Computed values

With r2SCAN, we obtain for rhodium bismuth antimonide (Rh₂BiSb) (P6̄m2) a formation energy of -0.34 eV per atom.
Calculations on manganese lead arsenide (Mn₂PbAs₂) (P3̄m1) with r2SCAN+rVV10 yield a formation energy of -0.31 eV per atom.
With r2SCAN, we obtain for calcium titanium oxide (Ca₂TiO₄) (Pbca) a formation energy of -3.36 eV per atom.
With PBE, we obtain for the Zr-Co-Al compound ZrCoAl (Cmcm) a formation energy of -0.49 eV per atom.
With HSE06+D3, we obtain for thallium metavanadate (TlVO₃) (Pbcm) a formation energy of -1.93 eV per atom.
With r2SCAN, we obtain for the Rh-Zn-Ga compound Rh₅Zn₂Ga₃₇ (P422) a formation energy of -0.13 eV per atom.
Calculations on Bi₂GeTe₄ (R3m) with rev-vdW-DF2 yield a formation energy of -0.17 eV per atom. Measurements on Bi2GeTe4 (R-3m) find a formation enthalpy of -114 kJ/mol.
With r2SCAN, we obtain for dinickel boride (Ni₂B) (Fm3̄m) a formation energy of -0.25 eV per atom. When Ni2B (tetragonal, I4/mcm) is measured, the formation enthalpy is -63.8 kJ/mol (298 K).